At the r²SCAN + SOC level, rhombohedral Rb2K2CdSb2 (space group R-3m) shows a valence spin splitting of 0.00 meV, a valence spin splitting coefficient α of 0.00 eV Å, a conduction spin splitting of 0.00 meV and a conduction spin splitting coefficient α of 0.00 eV Å.

According to r²SCAN+U+rVV10, monoclinic K2BaMnBr6 (space group P21/c) has a nearest neighbours (Mn–Br) of 2.69 Å, a nearest neighbours (Ba–Br) of 3.17 Å and a nearest neighbours (K–Br) of 3.25 Å.

According to r2SCAN, orthorhombic Pt2GaSi (space group Pmmn) has a wavelength (dip in reflectance) of 690 nm and a reflectance (dip in reflectance) of 49 %.

At the r2SCAN level, orthorhombic ZnTeO4 (space group Pnc2) shows an electrons per atom (filled shells, Zn 3d) of 9.9, a band centre from the valence band top (filled shells, Zn 3d) of -4.21 eV, an electrons per atom (filled shells, Te 5s) of 0.7, a band centre from the valence band top (filled shells, Te 5s) of -10.32 eV, an electrons per atom (filled shells, Te 5p) of 1.3 and a band centre from the valence band top (filled shells, Te 5p) of -6.21 eV.